formula & space group & theory & result \\
\hline
BiCuF6 & R-3 & DFT (r2SCAN) & largest atomic moment 1.20 μB; magnetisation 0.00 T; lead of parallel spins over the best other order -10 meV per magnetic atom \\
MnSbF$_{7}$ & #63 & r2SCAN+U & largest atomic moment 4.02 μB; magnetisation 0.00 T; lead of parallel spins over the best other order -3.5 meV per magnetic atom \\
CoCsS$_{2}$ & #71 & DFT (r2SCAN) & largest atomic moment 2.25 μB; magnetisation 0.00 T; lead of parallel spins over the best other order -45.9 meV per magnetic atom \\
Mn$_{3}$Li$_{3}$SiAs$_{2}$ & #189 & DFT (r2SCAN) & largest atomic moment 4.12 μB; magnetisation 0.00 T; size of the spin polarisation at Fermi level 0.0 %; lead of parallel spins over the best other order -137 meV per magnetic atom \\